formula  space group  case  theory  remark  result  observed
Ra  Im-3m  -  r2SCAN+SOC  -  average DOS within approximately ±0.2 eV of the Fermi level 1.134 states/eV per atom; average electron speed at the Fermi level 3.597 10⁵ m/s  -
ordered Ta$_{0.5}$Nb$_{0.5}$C(100) surface  C2/m  11.1 Å film  RPBE  -  average DOS within approximately ±0.2 eV of the Fermi level 0.282 states/eV per atom  -
α-MoB$_2$  -  -  LDA  -  average DOS within approximately ±0.2 eV of the Fermi level 0.494 states/eV per atom; average electron speed at the Fermi level 6.452 10⁵ m/s  -
In2GaTe4  P3m1  sheet, 1 layer  PBE+rVV10L  -  average DOS within approximately ±0.2 eV of the Fermi level 0.509 states/eV per atom  -
NiAl3  C2/m  (010) surface, 6.9 Å film  rev-vdW-DF2  -  average DOS within approximately ±0.2 eV of the Fermi level 0.479 states/eV per atom  -
NiHfGeSi(010) surface  P2$_1$/m  5.5 Å film  LDA  -  average DOS within approximately ±0.2 eV of the Fermi level 0.704 states/eV per atom  -
WTa  Cmmm  -  r2SCAN  -  average DOS within approximately ±0.2 eV of the Fermi level 0.724 states/eV per atom; average electron speed at the Fermi level 6.564 10⁵ m/s  -
awaruite (Ni$_3$Fe)  -  -  PBEsol  -  average DOS within approximately ±0.2 eV of the Fermi level 0.757 states/eV per atom; spin polarisation of the electronic states near the Fermi level -58.88 %; highest spin magnetic moment among all atomic sites 2.828 μB  ordered moment 3.1 μB (single crystal, for Fe, 300 K, atomically ordered, neutron scattering)
tetragonal rutile VO$_2$(100) surface  -  9.1 Å film  PBEsol  -  average DOS within approximately ±0.2 eV of the Fermi level 0.415 states/eV per atom; spin polarisation of the electronic states near the Fermi level 87.27 %; highest spin magnetic moment among all atomic sites 1.338 μB  -
rock-salt ZrN(001) surface  Fm$\bar{3}$m  6.8 Å film  LDA  -  average DOS within approximately ±0.2 eV of the Fermi level 0.331 states/eV per atom  -
CdPb  P-6m2  (11-20) surface, 8.5 Å film  PBE  doubtful  average DOS within approximately ±0.2 eV of the Fermi level 0.492 states/eV per atom  -
V$_3$B$_4$(100) surface  Immm  7.4 Å film  LDA  -  average DOS within approximately ±0.2 eV of the Fermi level 0.447 states/eV per atom  -
MoGeSi  Pnma  (100) surface, 6.2 Å film  PBEsol  -  average DOS within approximately ±0.2 eV of the Fermi level 0.582 states/eV per atom  -
L12 MnPt3  Pm-3m  (111) surface, 15.6 Å film  r2SCAN  doubtful  average DOS within approximately ±0.2 eV of the Fermi level 0.708 states/eV per atom; spin polarisation of the electronic states near the Fermi level 8.55 %  -
Pt2Ga3  P-3m1  -  PBE  -  average DOS within approximately ±0.2 eV of the Fermi level 0.226 states/eV per atom  -
WMoN2  Pnnm  -  PBE  -  average DOS within approximately ±0.2 eV of the Fermi level 0.442 states/eV per atom; VRH shear modulus G 231.5 GPa; E$_{Hill}$ 573.8 GPa  -